Computed values

DFT-PBEsol run on rhombohedral Fe₃Pt [R3̄m], Pd_Pt center, 1-in-8 replacement finished: substitution energy = 0.39 eV
PET-OMat-S (machine-learned potential) run on tetragonal CdPb₂S₂Se [I4/mmm], Al_Pb center, 1-in-10 replacement finished: substitution energy = -0.40 eV
DFT (r2SCAN) run on orthorhombic O₆PbSc₂Zr [Pmn2₁], F_O center (site 1 of 4), 1-in-24 replacement finished: substitution energy = 1.06 eV
DFT (LDA) run on tetragonal Al₂BInN₄ [P4̄2m], Ti_In center, 1-in-8 replacement (remark: doubtful: it includes the strain energy of another functional's geometry) finished: substitution energy = -2.67 eV
optB88-vdW run on Hf3Rh2Al3 [P-62m], Ge substituting for Al, 1 in 9 (remark: doubtful: it includes the strain energy of another functional's geometry) finished: substitution energy = 0.00 eV
PET-OMAD-S (machine-learned potential) run on rhombohedral La₃NiPt₈ [R3̄m], Y_La center (20-fold site), 1-in-12 replacement finished: substitution energy = 0.13 eV
DFT (r2SCAN) run on Sr2Ca2Au [C2/m], K substituting for Sr, 1 in 12 (remark: doubtful: the cells may differ in a second way, such as a distortion that only some of them made, so their differences needn't come from the stated change) finished: substitution energy = 0.45 eV
OFR2 run on Ti2Mo2S7Te [P3m1], Zr substituting for Ti (3-fold site), 1 in 8 (remark: doubtful: it includes the strain energy of another functional's geometry) finished: substitution energy = -0.07 eV
MS-B86bl run on orthorhombic ordered Cd₀.₇₅Hg₀.₂₅Se [Pmn2₁], Tl_Hg center, 1-in-4 replacement (remark: doubtful: it includes the strain energy of another functional's geometry) finished: substitution energy = 0.43 eV
BEEF-vdW run on C40 CrSi2 [P6222], Zn substituting for Si, 1 in 18 (remark: doubtful) finished: substitution energy = 1.05 eV
hybrid DFT (HSE06) run on SrPd2GeP [I4mm], Li substituting for Pd, 1 in 10 finished: substitution energy = 0.22 eV
r²SCAN+rVV10 run on rhombohedral MnNa₂O₆Te [R3], manganese-site vanadium, 1-in-4 replacement finished: substitution energy = -1.67 eV
DFT (r2SCAN) run on tetragonal dihafnium silicide [I4/mcm], Ta_Hf center, 1-in-16 replacement finished: substitution energy = 0.26 eV
DFT (LDA) run on Ti2TlC [P63/mmc], Si substituting for C, 1 in 8 (remark: doubtful: it includes the strain energy of another functional's geometry) finished: substitution energy = 2.95 eV
r²SCAN+SOC run on A15 IrMo₃, Pt_Ir center, 1-in-8 replacement finished: substitution energy = 0.05 eV
r²SCAN+SOC run on Hf2NbS3Te3 [P3m1], Ta substituting for Nb, 1 in 4 (remark: doubtful: it includes the strain energy of another functional's geometry) finished: substitution energy = 0.14 eV